Simulation summary

At the HSE06//r²SCAN+rVV10 level, the reaction O(surface) + Br2(g) → 2 Br(surface) + 1/2 O2(g) on initially bare bixbyite-type Y2O3(111) after O → 2 Br exchange at 4.6 O sites per nm² (1.94 nm² supercell) (remark: not checked against measurements; a rebuilt layer, which a real surface needn't reach) shows a mean energy of reaction for building up this coverage from zero of -0.72 eV. At the PBE0-D3(BJ)//ωB97X-D3(BJ) level, the reactant complex of the gas-phase protolysis Pt(MeCp)(CH3)F2 + HF → Pt(MeCp)F3 + CH4 (spin-zero state) (remark: not checked against measurements) shows a ΔH(298 K) relative to separated reactants of -66.7 kJ/mol. According to DFT-HSE06, the point defect Ta(In) in indium(III) phosphide (InP) (energetically preferred configuration in each charge state) has a relaxation volume ΔV_rel of the 0 charge state of -4.4 Å^3, a dE_f/dε for biaxial strain in the (001) plane, tension positive, q = 0 of 17 meV/% and a dE_f/dε (uniaxial stress ∥ [110], tensile ε > 0, q = 0) of 9 meV/%. According to r²SCAN+rVV10, the band of the antisymmetric Si-N stretch of NH bonded to two Si (one mode per cell) at the reacting site after the step Ru(dmbd)(CO)3 → Ru(dmbd)(CO)2* + CO (dmbd = 2,3-dimethylbutadiene) on β-Si3N4(0001) with 6.0 NH2 and 6.0 NH per nm² (1.5 nm² cell) (remark: the product may have lower forms) has an average length of the stretching bonds of 1.710 angstrom, a longitudinal Cartesian force constant between the bonded atoms of 20.4 eV/Å² and a relative weight of the specified vibration in the band of 46 %. At the r²SCAN+rVV10 level, the ligand transfer F* + Zn(CH3)2 → CH3* + ZnF(CH3), which hands CH3 to a top In atom (originally bonded to 6 F) on InF3(01-12) (1.17 nm² cell) (remark: this method missed its lab check on barriers; a barrierless path may exist; a lower path may exist; the saddle may be that of another motion) shows an intrinsic barrier from the adsorbed state of 0.01 eV, a transition state energy with respect to the separated reactants of -0.46 eV and an ETS − E_products(ads) of 0.93 eV. At the DFT-HSE06 level, an O atom (bonded to 2 Si at 1.65 to 1.67 Å with an angle of 138°; 2.4 Å from the defect's centre; 0.1 Å into the Si0.75Ge0.25 from the Si0.75Ge0.25/SiO2 interface at the channel's upper face) at a Si dangling bond (backed by one Ge, one O and one Si) with added Br (charge 0; 0.2 Å into the Si0.75Ge0.25 from the Si0.75Ge0.25/SiO2 interface at the channel's upper face) in a stack of HfO2/SiO2 on s-Si0.75Ge0.25(001) (pseudomorphic to Si) (remark: one small model of the interface; the alloy is an ordered stand-in) shows an O IAO charge (ground state) of -0.88 e. At the r²SCAN+rVV10 level, SiH2(NEt2)2 adsorbed on bare Pt(111) (undissociated, 0.60 molecules/nm²) (remark: at best metastable, as a reacted form is lower in r2SCAN+rVV10) shows a shortest interfacial H-Pt bond, adsorbate H to substrate Pt of 1.92 angstrom, a largest C-H bond length change, adsorbed minus free molecule of 0.080 angstrom, a largest C-N bond length change, adsorbed minus free molecule of -0.035 angstrom and a largest Si-N bond length change, adsorbed minus free molecule of 0.022 angstrom. According to DFT-r2SCAN, F at the coincidence interface of Cu(111) with Si-terminated 3C-SiC(111) (one solute atom per 0.72 nm², matched at 13:9 surface cells, rotated by 13.9°, SiC strained by -1.4% and -1.4%) (remark: not checked against measurements; an idealized interface, with no sites tried inside the SiC; the conductor would break within itself first) has a free-surface segregation energy of a solute from a substitutional site in bulk Cu to the Cu fracture surface (negative if bound) of -2.42 eV.